Computed values

At the r2SCAN level, the neutral scandium vacancy (VSc) in X2-O5Sc2Si (μ_Sc at the Sc-rich limit) shows a ΔE_f of 13.48 eV.